## CuIn2 in Fm-3m
HSE12s results
near-Fermi-level density of states (DOS, window half-width ≈ 0.2 eV): 0.286 states/eV per atom
⟨v<sub>F</sub>⟩: 15.40 10⁵ m/s

## CuAl<sub>2</sub>SeTe<sub>3</sub> in P1
DFT (LDA) results
near-Fermi-level density of states (DOS, window half-width ≈ 0.2 eV): 0.609 states/eV per atom

## Lu<sub>2</sub>SiS in R-3m
DFT (r2SCAN) results
near-Fermi-level density of states (DOS, window half-width ≈ 0.2 eV): 0.225 states/eV per atom
⟨v<sub>F</sub>⟩: 5.257 10⁵ m/s

## Lu4O in Pm-3m
DFT (r2SCAN) results
remark: doubtful
near-Fermi-level density of states (DOS, window half-width ≈ 0.2 eV): 1.255 states/eV per atom

## Nb<sub>3</sub>Mo<sub>3</sub>CuAl in R3
DFT (LDA) results
near-Fermi-level density of states (DOS, window half-width ≈ 0.2 eV): 1.053 states/eV per atom

## HgSn2ZnTe4 in C2/m
DFT (LDA) results
near-Fermi-level density of states (DOS, window half-width ≈ 0.2 eV): 0.370 states/eV per atom

## SrCaGa in P4/nmm
AM05 results
near-Fermi-level density of states (DOS, window half-width ≈ 0.2 eV): 1.113 states/eV per atom

## InB<sub>4</sub>P<sub>5</sub> in R3m
hybrid DFT (HSE06) results
near-Fermi-level density of states (DOS, window half-width ≈ 0.2 eV): 0.097 states/eV per atom

## WRu<sub>2</sub>Ge in P4/mmm
r2SCAN+D3(BJ)-ATM+SOC results
near-Fermi-level density of states (DOS, window half-width ≈ 0.2 eV): 0.596 states/eV per atom
⟨v<sub>F</sub>⟩: 5.056 10⁵ m/s

## CaScZn<sub>4</sub> in Pmmm, under biaxial strain of -1% in the (001) plane
vdW-DF2 results
near-Fermi-level density of states (DOS, window half-width ≈ 0.2 eV): 0.655 states/eV per atom
strain energy per atom: 1.385 meV atom⁻¹
direction-averaged in-plane stress σ<sub>ip</sub> (positive for tension): -1.130 GPa

## BaFe<sub>2</sub>C<sub>2</sub> in I4/mmm
DFT (PBEsol) results
near-Fermi-level density of states (DOS, window half-width ≈ 0.2 eV): 0.658 states/eV per atom

## Ga<sub>2</sub>SbS<sub>4</sub> in I4/m, under biaxial strain of +0.8% in the (001) plane
mBEEF results
remark: doubtful: a missing or small moment may come from starting with too little spin, or none
near-Fermi-level density of states (DOS, window half-width ≈ 0.2 eV): 0.720 states/eV per atom

## ZrPdGeSi in Pmn2<sub>1</sub>
DFT (PBEsol) results
near-Fermi-level density of states (DOS, window half-width ≈ 0.2 eV): 0.243 states/eV per atom
VRH shear modulus G: 41.11 GPa
VRH Young's modulus: 111.9 GPa
VRH Poisson's ratio: 0.361
isotropic aggregate V<sub>P</sub>: 4.954 km/s
shear sound speed (polycrystalline): 2.311 km/s

## TiCr<sub>5</sub> in C2/m, under biaxial strain of -2.4% in the (010) plane
TASK results
near-Fermi-level density of states (DOS, window half-width ≈ 0.2 eV): 0.599 states/eV per atom

## Ba<sub>3</sub>Zn<sub>2</sub> in P-3m1
rSCAN results
near-Fermi-level density of states (DOS, window half-width ≈ 0.2 eV): 1.134 states/eV per atom

## AuSn<sub>2</sub>Sb in R-3m, under biaxial strain of +1% in the (0001) plane
DFT (r2SCAN) results
near-Fermi-level density of states (DOS, window half-width ≈ 0.2 eV): 0.418 states/eV per atom
⟨v<sub>F</sub>⟩: 9.975 10⁵ m/s
strain energy per atom: 0.374 meV atom⁻¹
direction-averaged in-plane stress σ<sub>ip</sub> (positive for tension): 0.467 GPa

## ZrPtZn<sub>2</sub> in Cmcm
HISS results
near-Fermi-level density of states (DOS, window half-width ≈ 0.2 eV): 0.229 states/eV per atom

## Ti<sub>4</sub>RhAg in P4/mmm
DFT (r2SCAN) results
near-Fermi-level density of states (DOS, window half-width ≈ 0.2 eV): 0.549 states/eV per atom
unscreened plasma energy averaged over polarisation directions: 3.393 eV
in-plane Drude plasma frequency: 3.698 eV
Drude plasma energy ħω_p along the c axis: 2.678 eV
direction-averaged resistivity scaling figure of merit (ρ<sub>0λ</sub>): 16.38 10⁻¹⁶ Ω m²
basal-plane resistivity scaling figure of merit (ρ<sub>0λ</sub>): 13.74 10⁻¹⁶ Ω m²

## RuNi2Cu in P-6m2, -0.75% uniaxial strain along [1-100]
DFT (r2SCAN) results
near-Fermi-level density of states (DOS, window half-width ≈ 0.2 eV): 1.003 states/eV per atom
⟨v<sub>F</sub>⟩: 3.423 10⁵ m/s
unscreened plasma energy averaged over polarisation directions: 6.154 eV
direction-averaged resistivity scaling figure of merit (ρ<sub>0λ</sub>): 6.457 10⁻¹⁶ Ω m²
strain energy per atom: 0.466 meV atom⁻¹
σ (uniaxial, tension positive): -1.834 GPa

## TaMoCuPt in Pmmm, fixed TaMoIrPt cell
r2SCAN+SOC results
near-Fermi-level density of states (DOS, window half-width ≈ 0.2 eV): 0.771 states/eV per atom
⟨v<sub>F</sub>⟩: 4.072 10⁵ m/s

## Be<sub>2</sub>Sn<sub>2</sub>BiSb<sub>3</sub> in C2
rev-vdW-DF2 results
near-Fermi-level density of states (DOS, window half-width ≈ 0.2 eV): 0.027 states/eV per atom

## ordered V<sub>3</sub>Ge<sub>0.5</sub>Si<sub>0.5</sub> in Pm-3
hybrid DFT (HSE06) results
near-Fermi-level density of states (DOS, window half-width ≈ 0.2 eV): 1.098 states/eV per atom

## fluorite-type CoSi<sub>2</sub>, under biaxial strain of -1% in the (111) plane
hybrid DFT (HSE06) results
near-Fermi-level density of states (DOS, window half-width ≈ 0.2 eV): 0.259 states/eV per atom
⟨v<sub>F</sub>⟩: 9.706 10⁵ m/s

## Ra2YMoO6 in Fm-3m
DFT (PBEsol) results
near-Fermi-level density of states (DOS, window half-width ≈ 0.2 eV): 0.349 states/eV per atom

## NbAuLi in Cmme, fixed NbAuAg cell
optB88-vdW results
near-Fermi-level density of states (DOS, window half-width ≈ 0.2 eV): 0.482 states/eV per atom

## Ta<sub>3</sub>Mo<sub>5</sub> in P4mm
DFT (PBEsol) results
near-Fermi-level density of states (DOS, window half-width ≈ 0.2 eV): 0.536 states/eV per atom
VRH shear modulus G: 109.5 GPa
VRH Young's modulus: 287.3 GPa
elastic tensor component C<sub>11</sub>: 449.4 GPa
elastic tensor component C<sub>12</sub>: 165.4 GPa
elastic tensor component C<sub>13</sub>: 161.4 GPa

## Sr<sub>2</sub>AuAl in R3m
vdW-DF2 results
near-Fermi-level density of states (DOS, window half-width ≈ 0.2 eV): 0.903 states/eV per atom
⟨v<sub>F</sub>⟩: 3.402 10⁵ m/s

## ordered YSb<sub>0.2</sub>P<sub>0.8</sub> in Immm
hybrid DFT (HSE06) results
near-Fermi-level density of states (DOS, window half-width ≈ 0.2 eV): 0.076 states/eV per atom

## WC-type HfS
BLYP results
near-Fermi-level density of states (DOS, window half-width ≈ 0.2 eV): 0.076 states/eV per atom

## ZrAuRh in I4mm
DFT (r2SCAN) results
near-Fermi-level density of states (DOS, window half-width ≈ 0.2 eV): 0.591 states/eV per atom
⟨v<sub>F</sub>⟩: 3.036 10⁵ m/s
elastic tensor component C<sub>11</sub>: 186.0 GPa
elastic tensor component C<sub>12</sub>: 196.2 GPa
elastic tensor component C<sub>13</sub>: 125.8 GPa
elastic tensor component C<sub>33</sub>: 240.8 GPa

## Sn4SiGe3 in R3m
HSEsol results
near-Fermi-level density of states (DOS, window half-width ≈ 0.2 eV): 0.050 states/eV per atom

## Mo<sub>2</sub>AlRh in I4/mmm
hybrid DFT (HSE06) results
near-Fermi-level density of states (DOS, window half-width ≈ 0.2 eV): 0.474 states/eV per atom
⟨v<sub>F</sub>⟩: 7.712 10⁵ m/s